DFT results

Formula; Space group; Functional; Result
WAmMnKO6; P21, #4; r2SCAN+U; "electrons per atom (filled shells, K 3p) 5.9; band centre from the valence band top (filled shells, K 3p) -13.15 eV; electrons per atom (filled shells, Mn 3d) 5.1; band centre from the valence band top (filled shells, Mn 3d) -2.80 eV; electrons per atom (filled shells, Am 6d) 1.1; band centre from the valence band top (filled shells, Am 6d) -4.50 eV"
Sn2RhLa; Cmcm, #63; r2SCAN meta-GGA; "electrons per atom (filled shells, Sn 5s) 1.3; band centre from the Fermi level (filled shells, Sn 5s) -7.54 eV; electrons per atom (filled shells, Sn 5p) 2.6; band centre from the Fermi level (filled shells, Sn 5p) -2.68 eV"
AlCaSi; I41md, #109; r2SCAN meta-GGA; "electrons per atom (filled shells, Al 3p) 2.5; band centre from the Fermi level (filled shells, Al 3p) -3.22 eV; electrons per atom (filled shells, Si 3p) 3.5; band centre from the Fermi level (filled shells, Si 3p) -2.81 eV"
C13H10BrN3O2; P-1, #2; r2SCAN+rVV10; "electrons per atom (filled shells, C 2p) 2.7; band centre from the valence band top (filled shells, C 2p) -5.08 eV; electrons per atom (filled shells, H 1s) 0.7; band centre from the valence band top (filled shells, H 1s) -5.45 eV; electrons per atom (filled shells, O 2p) 4.5; band centre from the valence band top (filled shells, O 2p) -3.87 eV"
Zn2SeO3Cl2; P21/c, #14; r2SCAN+rVV10; "electrons per atom (filled shells, Zn 3d) 10; band centre from the valence band top (filled shells, Zn 3d) -4.46 eV; electrons per atom (filled shells, Se 4p) 2.1; band centre from the valence band top (filled shells, Se 4p) -4.87 eV; electrons per atom (filled shells, Cl 3p) 5.7; band centre from the valence band top (filled shells, Cl 3p) -1.33 eV"
Ba5Ga5Si; P-6m2; r2SCAN meta-GGA; "electrons per atom (filled shells, Ba 5p) 5.9; band centre from the Fermi level (filled shells, Ba 5p) -14.18 eV; electrons per atom (filled shells, Ga 4s) 1.2; band centre from the Fermi level (filled shells, Ga 4s) -6.01 eV; electrons per atom (filled shells, Ga 4p) 2.6; band centre from the Fermi level (filled shells, Ga 4p) -2.50 eV"
Ir3ScB; Pm-3m, #221; r2SCAN meta-GGA; "electrons per atom (filled shells, Sc 3d) 1.7; band centre from the Fermi level (filled shells, Sc 3d) -3.13 eV; electrons per atom (filled shells, Ir 5d) 7.9; band centre from the Fermi level (filled shells, Ir 5d) -3.52 eV; electrons per atom (filled shells, B 2p) 2.6; band centre from the Fermi level (filled shells, B 2p) -6.04 eV"
Au3Cu3Pd2; Immm, #71; r2SCAN meta-GGA; "electrons per atom (filled shells, Pd 4d) 9.4; band centre from the Fermi level (filled shells, Pd 4d) -2.49 eV; electrons per atom (filled shells, Cu 3d) 9.8; band centre from the Fermi level (filled shells, Cu 3d) -2.35 eV; electrons per atom (filled shells, Au 5d) 9.7; band centre from the Fermi level (filled shells, Au 5d) -4.65 eV"
CoAc2TlO6; P4mm, #99; r2SCAN+U; "electrons per atom (filled shells, Tl 6s) 0.7; band centre from the valence band top (filled shells, Tl 6s) -5.86 eV; electrons per atom (filled shells, Tl 6p) 0.7; band centre from the valence band top (filled shells, Tl 6p) -3.22 eV; electrons per atom (filled shells, Co 3d) 6.8; band centre from the valence band top (filled shells, Co 3d) -4.36 eV"
YLa5N6; C2/m, #12; r2SCAN meta-GGA; "electrons per atom (filled shells, La 5d) 1.5; band centre from the valence band top (filled shells, La 5d) -1.69 eV; electrons per atom (filled shells, La 4f) 0.2; band centre from the valence band top (filled shells, La 4f) -1.16 eV; electrons per atom (filled shells, Y 4d) 1.4; band centre from the valence band top (filled shells, Y 4d) -1.54 eV"
Cu7Pt4; P-1, #2; r2SCAN meta-GGA; "electrons per atom (filled shells, Pt 5d) 9.2; band centre from the Fermi level (filled shells, Pt 5d) -3.34 eV; electrons per atom (filled shells, Cu 3d) 9.8; band centre from the Fermi level (filled shells, Cu 3d) -2.61 eV"
Ga4Ag2Sc3; C2/m, #12; r2SCAN meta-GGA; "electrons per atom (filled shells, Ga 4p) 2.6; band centre from the Fermi level (filled shells, Ga 4p) -3.09 eV"
InSc2B2; Cmmm, #65; r2SCAN meta-GGA; "electrons per atom (filled shells, B 2p) 2.6; band centre from the Fermi level (filled shells, B 2p) -3.57 eV"
Rb3Sc3US8; R-3m; r2SCAN+rVV10; "electrons per atom (filled shells, Rb 4p) 6.0; band centre from the valence band top (filled shells, Rb 4p) -11.57 eV; electrons per atom (filled shells, Sc 3d) 1.6; electrons per atom (filled shells, U 6d) 2.4; electrons per atom (filled shells, U 5f) 2.9; band centre from the valence band top (filled shells, U 5f) -0.76 eV"
In2Au2Pd3; R-3m, #166; r2SCAN meta-GGA; "electrons per atom (filled shells, In 5p) 2.1; band centre from the Fermi level (filled shells, In 5p) -3.73 eV"
Zn2MgSr4; R-3m, #166; r2SCAN meta-GGA; "electrons per atom (filled shells, Zn 3d) 10; band centre from the Fermi level (filled shells, Zn 3d) -7.15 eV"